Computed values

compound & space group & case & method & result \\
\hline
Cu$_2$LuGdGe$_2$ & P3m1, no. 156 & - & r2SCAN & NN Cu–Ge separation 2.45 Å; NN Lu–Cu separation 2.83 Å; NN Gd–Ge separation 2.97 Å \\
FeCd$_2$Na$_3$O$_6$ & C2/m, no. 12 & - & r²SCAN+U & conduction-band effective mass 4.10 m0 \\
SrHClF2 & P21/m & - & r²SCAN+SOC & SOC-corrected r2SCAN band gap 6.25 eV \\
LaIr2Ga3 & Cmcm & 193Ir Mössbauer spectrum & r2SCAN & Ir isomer shift relative to Ir metal -0.30 mm/s \\
Li7OsO6 & P1 & - & r2SCAN & largest spin magnetic moment in an atom-centered sphere 1.39 Bohr magnetons \\
CoP$_2$ & P2$_1$/c, no. 14 & - & r2SCAN & electric field gradient V$_{zz}$ at Co -4.50 ×10²¹ V/m²; asymmetry parameter of the electric field gradient at Co 0.88; abs(C$_Q$) for Co 45.7 MHz; highest nuclear quadrupole resonance frequency of cobalt 8.98 MHz \\
GaPdLaCa & F-43m, no. 216 & - & r2SCAN & N(E$_F$) 0.74 per eV per atom \\
In$_3$TlCs$_2$I$_6$ & C2/m, no. 12 & - & r²SCAN+rVV10 & band center ε_5s − E$_{VBM}$ of occupied In states -2.81 eV; number of electrons in occupied 5p states per In atom 1.0; number of electrons in occupied 5p states per I atom 5.4; band center ε_5p − E$_{VBM}$ of occupied I states -1.84 eV \\
Ti$_3$Si$_2$ & P4/mbm, no. 127 & - & r2SCAN & average interband contribution to Im(ε) in the 800–2500 nm range 29 \\
Ga$_2$Zn$_2$Mg$_2$La & R-3m, no. 166 & - & r2SCAN & mean atoms-in-molecules (AIM) basin volume for La 24.0 Å3; mean atoms-in-molecules (AIM) basin volume for Mg 7.8 Å3; mean atoms-in-molecules (AIM) basin volume for Zn 21.8 Å3; mean atoms-in-molecules (AIM) basin volume for Ga 30.0 Å3 \\
CeTlFr$_2$F$_6$ & Fm-3m, no. 225 & - & r²SCAN+U & NN Ce–F separation 2.29 Å; NN Tl–F separation 2.67 Å; NN Fr–F separation 3.51 Å \\
Tl$_2$SiSe$_3$ & P-1, no. 2 & - & r²SCAN+rVV10 & ratio of bulk to shear moduli (K/G) 2.43; v$_l$ 2.27 km/s; shear-wave speed c$_s$ 1.17 km/s; average sound speed v$_{avg}$ 1.31 km/s; characteristic Debye temperature Θ 128 K; κ$_{min}$ 0.28 W/m·K \\
BaCoO3 & C2 & - & r²SCAN+U & effective hole mass along a direction 7° from the a axis 3.0 m0; hole effective mass along the b axis 5.5 m0; hole effective mass at 7° from the normal to the ab plane 11 m0 \\
Ti4PdZn5 & P4/mmm & - & r2SCAN & 3d-projected local density of states at the Fermi level per eV per titanium atom 0.75; 4d-projected local density of states at the Fermi level per eV per palladium atom 0.17; 3d-projected local density of states at the Fermi level per eV per zinc atom 0.011 \\
AgSiBO$_4$ & I-4, no. 82 & - & r2SCAN & bulk elastic modulus 136 GPa \\
SnHF$_3$ & P2$_1$/c, no. 14 & - & r²SCAN+rVV10 & number of electrons in occupied 2p states per F atom 5.6; band center ε_2p − E$_{VBM}$ of occupied F states -4.32 eV \\
Rh$_2$SbO$_6$ & P4$_2$/mnm, no. 136 & - & r2SCAN & local magnetic moment on Rh 0.26 Bohr magnetons \\
Ba2RuCuGa6 & R-3m & - & r2SCAN & mean atoms-in-molecules (AIM) basin volume for Ba 27.5 Å3; mean atoms-in-molecules (AIM) basin volume for Ru 22.0 Å3; mean atoms-in-molecules (AIM) basin volume for Cu 18.6 Å3; mean atoms-in-molecules (AIM) basin volume for Ga 20.7 Å3 \\
Mn3Co3Si2 & R3m & - & r2SCAN & 3d-projected local density of states at the Fermi level per eV per manganese atom 0.48; 3d-projected local density of states at the Fermi level per eV per cobalt atom 0.18; 3p-projected local density of states at the Fermi level per eV per silicon atom 0.17 \\
Nb$_4$CsBr$_{11}$ & Pmma, no. 51 & - & r²SCAN+rVV10 & number of electrons in occupied 5p states per Cs atom 6.0; band center ε_5p − E$_{VBM}$ of occupied Cs states -8.88 eV; number of electrons in occupied 4d states per Nb atom 4.0; band center ε_4d − E$_{VBM}$ of occupied Nb states -2.81 eV; number of electrons in occupied 4p states per Br atom 5.3; band center ε_4p − E$_{VBM}$ of occupied Br states -4.21 eV \\
Pt$_4$B$_3$ & C2/c, no. 15 & - & r2SCAN & optical reflectivity R at 450 nm 51 %; optical reflectivity R at 550 nm 54 %; optical reflectivity R at 633 nm 58 %; optical reflectivity R at 650 nm 58 % \\
Bi$_2$Sr$_2$Ba$_2$S & I4/mmm, no. 139 & - & r²SCAN+rVV10 & volume per atom 39.7 Å³/atom \\
USb$_2$S$_6$ & C2/m, no. 12 & - & r²SCAN+rVV10 shifted to the HSE06 gap & long-wavelength refractive index 3.25; optical dielectric constant 10.5; n at 589 nm 3.44; birefringence in the long-wavelength limit 0.691; Δn at 589 nm 1.526; direct absorption onset at α = 1 μm⁻¹ 1.42 eV \\
Ga$_5$ZnRu$_6$ & Cmmm, no. 65 & - & r2SCAN & number of electrons in occupied 4p states per Ga atom 2.1; centre of gravity of the occupied Ga 4p states with respect to the Fermi energy -3.93 eV \\
PdRuV & Cmc2$_1$, no. 36 & - & r2SCAN & ε$_2$ at 3 eV excluding the intraband (Drude) term 27; ε$_2$ at 5 eV excluding the intraband (Drude) term 9.5 \\
In$_6$MgCa$_5$ & Immm, no. 71 & - & r2SCAN & C$_{11}$ 71.4 GPa; C$_{12}$ 28.6 GPa; C$_{13}$ 8.9 GPa; C$_{22}$ 65.0 GPa; C$_{23}$ 28.6 GPa; C$_{33}$ 80.5 GPa \\
pyroxene MnSrGe$_2$O$_6$ & - & - & r²SCAN+U & rigidity modulus 48.6 GPa; Young's modulus E 126 GPa; ν 0.29; volumetric mass density 4.87 g/cm³; bulk modulus of elasticity 100 GPa; universal anisotropy factor A$_U$ 0.20 \\
Be$_3$SrO$_4$ & P-62c, no. 190 & - & GW (G0W0 from r²SCAN) & calculated minimum vertical gap between the valence and conduction bands 6.77 eV; quasiparticle residue at the top of the valence band 0.80; QP renormalization factor Z$_{CBM}$ 0.87; calculated band gap with SOC 6.76 eV; calculated lowest direct energy gap with spin–orbit effects 6.76 eV \\
Cu$_9$Mn$_3$Tb$_2$P$_7$ & P-6, no. 174 & - & r2SCAN & solar absorptance of an opaque sample 51 %; visible light transmittance of a 10 nm film 22 %; hyperbolic bandwidth 0.00 eV; average interband contribution to Im(ε) in the 800–2500 nm range 17 \\
Ni$_2$Ti$_2$Sb & P4/mbm, no. 127 & - & r2SCAN & number of electrons in occupied 5p states per Sb atom 3.7; centre of gravity of the occupied Sb 5p states with respect to the Fermi energy -4.57 eV \\
Ti3Co2 & P4/mmm & - & r2SCAN & saturation magnetization 0.27 T; spin polarization ratio at the Fermi level 48 % \\
Rh$_5$VMg$_2$B$_2$ & P4/mbm, no. 127 & - & r2SCAN & number of electrons in occupied 3d states per V atom 3.7; centre of gravity of the occupied V 3d states with respect to the Fermi energy -2.48 eV; number of electrons in occupied 4d states per Rh atom 8.4; centre of gravity of the occupied Rh 4d states with respect to the Fermi energy -3.22 eV; number of electrons in occupied 2p states per B atom 2.5; centre of gravity of the occupied B 2p states with respect to the Fermi energy -4.81 eV \\